{"compound": "Si(100)-(2×1) surface with every surface dimer terminated by one F per atom", "system": "etch step (*Si)SiF3 + HF(g) → *SiH + SiF4(g) (HF breaking the last Si-Si back bond; once the site has reacted with 2 F2), 1.18 nm² supercell", "method": "transition-state theory on ωB97M-V//r2SCAN+rVV10 with a CCSD(T) cluster correction", "remark": "r2SCAN+rVV10 missed its lab check on barriers", "log10 of the rate per empty site in s⁻¹ for gas-phase reactant at 1 Torr crossing the barrier at 25 °C": -23.1, "log10 of the rate per empty site in s⁻¹ for gas-phase reactant at 1 Torr crossing the barrier at 250 °C": -12.2, "log10 of the rate per empty site in s⁻¹ for gas-phase reactant at 1 Torr crossing the barrier at 600 °C": -6.3, "log10 k_ads→TS (s⁻¹) at 25 °C, adsorbed state as reactant": -16.8, "log10 k_ads→TS (s⁻¹) at 250 °C, adsorbed state as reactant": -4.5}
{"compound": "noncrystalline SiO2 surface with 4.1 OH per 100 Å²", "system": "etch step (*O)2Si(OH)2 + HCOOH(g) → (*O)Si(OCHO)(OH)2 + *OH (HCOOH breaking the Si-O back bond; once the site has reacted with 1 H2O), scission of the 1.63 Å bond at the Si with starting Si-O bonds of 1.61, 1.63, 1.63 and 1.63 Å, in-plane cell area 1.45 nm²", "method": "transition-state theory on rev-vdW-DF2//r2SCAN+rVV10", "remark": "r2SCAN+rVV10 missed its lab check on barriers; one patch of a glass that a learned potential made; one site of one small amorphous model; the surface is metastable, as it has a lower form", "log10 reaction rate (s⁻¹ per free site, from gas, 1 Torr, 250 °C)": -4.8, "log10 reaction rate (s⁻¹ per free site, from gas, 1 Torr, 600 °C)": -2.5, "log10 of the elementary-step rate constant in s⁻¹ from the adsorbed state at T = 25 °C": -9.8, "log10 of the elementary-step rate constant in s⁻¹ from the adsorbed state at T = 250 °C": -0.4, "log10 of the elementary-step rate constant in s⁻¹ from the adsorbed state at T = 600 °C": 4.7}